DFT results

- B3PAsSb (space group P3m1): r²SCAN calculated band-gap energy 0.66 eV